Simulation summary

gallium nitride, Li substituting for Ga next to O substituting for N (Li_{Ga}–O_{N}), charge +1, spin 1, about C1 symmetry, nucleus: Ga with 4 N at 1.92 to 1.95 Å, 1.95 Å from the atom with the most spin; PBEsol on HSE06 geometries (remark: the isotropic part lacks core polarization); isotropic hf interaction constant a of ⁶⁹Ga: -36.0 MHz; axial hyperfine coupling constant b of ⁶⁹Ga (with A∥ = a + 2b): 1.03 MHz
monoclinic gallium oxide, Be substituting for Ga next to Ge substituting for Ga (Be_{Ga}–Ge_{Ga}), charge +1, spin 1/2, on the Ga site with 4 O at a mean 1.84 Å and the Ga site with 4 O at a mean 1.84 Å, about C1 symmetry, nucleus: Ga with 4 O at 1.84 to 1.87 Å, 3.35 Å from the atom with the most spin; DD-PBE0 on HSE06 geometries (remark: the isotropic part lacks core polarization); isotropic hf interaction constant a of ⁶⁹Ga: -3.67 MHz; axial hyperfine coupling constant b of ⁶⁹Ga (with A∥ = a + 2b): 0.41 MHz
gallium phosphide, Ru substituting for Ga (Ru_{Ga}), charge -1, spin 1, about C3v symmetry, nucleus: Ga with 4 P at 2.34 to 2.37 Å, 3.85 Å from the atom with the most spin, mean of 6 alike; hybrid DFT (HSE06) (remark: the ground state is unsure; the isotropic part lacks core polarization); isotropic hf interaction constant a of ⁶⁹Ga: 65.8 MHz; axial hyperfine coupling constant b of ⁶⁹Ga (with A∥ = a + 2b): 2.61 MHz